{"compound": "La4SiSb2", "space_group": "I-42d", "method": "r²SCAN+rVV10", "spontaneous magnetization [T]": 0.060, "spin polarisation at the Fermi level [%]": 3}
{"compound": "V5Se4 (vanadium selenide)", "space_group": "C2/m", "method": "DFT-r2SCAN", "bulk modulus [GPa]": 61}
{"compound": "MgCdSeS", "space_group": "P3m1", "method": "r²SCAN+rVV10", "electron density-of-states effective mass [m0]": 0.18, "effective density of states at the conduction band edge at 300 K [cm⁻³]": 2e+18, "E_CB2 − E_CB1 [eV]": 1.63, "effective hole mass [m0]": 1.0, "hole density-of-states effective mass [m0]": 2.2, "effective density of states in the valence band at 300 K [cm⁻³]": 8e+19}
{"compound": "C20H22N2O", "space_group": "P1", "method": "r²SCAN+rVV10", "electron occupation of the 2p subshell per nitrogen atom": 3.5, "nitrogen 2p band centre (filled states only, valence band top at zero) [eV]": -5.20}